Calculated properties

| Formula | Case | Functional | Average Al–O bond length over 4 bonds to the defect Al [Å] | Total spin moment m_spin [μB] |
|---|---|---|---|---|
| hexagonal La2O3 | vacancy–Al defect pair (V_O–Al_La), charge +1, at a 6-fold site of O, C1 but nearly Cs symmetry | r2SCAN | 1.802 | 1 |